Calculated properties

(001)-oriented Ti3Zn2O surface [P4132], 5.1 Å slab by WC -> work function φ 3.2 eV
Sc5CN4 [I4/m], (100) surface, 10.7 Å film by DFT (PBEsol) -> work function φ 3.7 eV
SnSeTe [C2/m], (110) surface, 15.1 Å film by HSE12s+SOC (remark: doubtful: this k-mesh is coarse for a metal) -> work function φ 4.9 eV
(10-10)-oriented NbNi2 surface [P63/mmc], 12.3 Å slab by DFT (PBEsol) -> work function φ 4.4 eV